Simulation summary

At the PET-OMat-S (machine-learned potential) level, Co4PtNi4 (I4/mmm) shows a C44 of 139.8 GPa, a Voigt-Reuss-Hill Poisson ratio ν_VRH of 0.280, a longitudinal sound velocity vl (polycrystalline) of 5.476 km s⁻¹, a polycrystalline transverse sound velocity of 3.026 km s⁻¹ and a Debye temperature (elastic) of 446.0 K. At the SevenNet-0 (machine-learned potential) level, tetragonal RhV7 (I4/mmm) shows a C44 of 18.71 GPa, a Voigt-Reuss-Hill Poisson ratio ν_VRH of 0.443, a longitudinal sound velocity vl (polycrystalline) of 5.736 km s⁻¹, a polycrystalline transverse sound velocity of 1.842 km s⁻¹ and a Debye temperature (elastic) of 261.8 K. According to EAM (force field), tetragonal Al8Au (I4/mmm) has a C44 of 26.58 GPa and a Voigt-Reuss-Hill Poisson ratio ν_VRH of 0.367. According to PET-OMat-S (machine-learned potential), hexagonal Co3SnTa2 (P63/mmc) has a C44 of 56.19 GPa, a Voigt-Reuss-Hill Poisson ratio ν_VRH of 0.327, a longitudinal sound velocity vl (polycrystalline) of 4.841 km s⁻¹, a polycrystalline transverse sound velocity of 2.454 km s⁻¹ and a Debye temperature (elastic) of 336.9 K. At the PET-OMAD-S (machine-learned potential) level, CaMgAg5 (I-4m2) shows a C44 of 20.59 GPa, a Voigt-Reuss-Hill Poisson ratio ν_VRH of 0.334, a longitudinal sound velocity vl (polycrystalline) of 3.813 km s⁻¹, a polycrystalline transverse sound velocity of 1.904 km s⁻¹ and a Debye temperature (elastic) of 237.9 K. At the PET-OMAD-S (machine-learned potential) level, tetragonal AlRh8 (I4/mmm) shows a C44 of 172.5 GPa, a Voigt-Reuss-Hill Poisson ratio ν_VRH of 0.262, a longitudinal sound velocity vl (polycrystalline) of 6.179 km s⁻¹, a polycrystalline transverse sound velocity of 3.508 km s⁻¹ and a Debye temperature (elastic) of 487.8 K. According to PET-MAD-S 1.6 (machine-learned potential), rhombohedral C3NbTa2W (R3m) has a C44 of 81.84 GPa, a Voigt-Reuss-Hill Poisson ratio ν_VRH of 0.317, a longitudinal sound velocity vl (polycrystalline) of 5.549 km s⁻¹, a polycrystalline transverse sound velocity of 2.874 km s⁻¹ and a Debye temperature (elastic) of 418.1 K. According to PET-OMat-S (machine-learned potential), hexagonal Al3CuHf3NiPd (P-6) has a C44 of 83.69 GPa, a frequency of the highest optical mode at Γ in the computed cell of 333.4 cm⁻¹, a Voigt-Reuss-Hill Poisson ratio ν_VRH of 0.310, a longitudinal sound velocity vl (polycrystalline) of 4.636 km s⁻¹, a polycrystalline transverse sound velocity of 2.432 km s⁻¹ and a Debye temperature (elastic) of 317.9 K.